Computed values

clean Cu(100), ordered monolayer of the phosphonic acid C10H6F17O3P (R-PO(OH)2 → RPO3* + H2, R = 1H,1H,2H,2H-perfluorodecyl), 3.16 molecules per nm², 1 per cell by BEEF-vdW on rev-vdW-DF2 geometries (remark: not checked against measurements) => energy change per molecule on reaction of the gas with the uncoated surface (negative if energy is released) -1.68 eV, φ (uncoated substrate) 4.73 eV